{"formula": "LaLuTa2O8", "sg": "C2", "case": "biaxially strained by +1% in the (001) plane", "xc": "GGA-PBE", "hole effective mass m_h* harmonically averaged over directions [m₀]": 1.944, "total energy per atom referenced to zero strain [meV atom⁻¹]": 1.299, "average in-plane stress (tensile positive) [GPa]": 1.775}
{"formula": "Cd3SeTe2", "sg": "Imm2", "case": "shear strain of +3.6% between the [010] and [100] directions", "xc": "PBE0", "computed smallest valence-to-conduction band gap at the same k-point [eV]": 2.081}
{"formula": "KLaZr2O6", "sg": "Pmm2", "case": "at 8 GPa", "xc": "GGA-PBE", "V/N [Å³ per atom]": 13.7}
{"formula": "WMoS2Se2", "sg": "P3m1", "case": "biaxially strained by +1% in the (0001) plane", "xc": "GFN1-xTB (tight binding)", "lowest ω_opt(Γ) (< 0 if imaginary) [cm^-1]": 13.25}
{"formula": "SnGeTe2", "case": "sheet, both in-plane lattice constants changed by +2%", "xc": "GGA-PBEsol", "remark": "doubtful", "VBM depth below vacuum [eV]": 4.23}
{"formula": "LaYSc2O6", "sg": "R32", "xc": "DFT-LDA", "remark": "doubtful: it includes the strain energy of another functional's geometry", "E_f [eV/atom]": -3.87}
{"formula": "NaLiS2", "sg": "P3m1", "case": "biaxially strained by +0.5% in the (0001) plane", "xc": "PET-OMat-S (machine-learned potential)", "total energy per atom referenced to zero strain [meV atom⁻¹]": 0.241, "average in-plane stress (tensile positive) [GPa]": 0.379}
{"formula": "WMoCo6", "sg": "P-6m2", "case": "uniaxial [11-20] strain of +3%", "xc": "GGA-PBE", "magnetization M [Bohr magnetons per atom]": 0.23}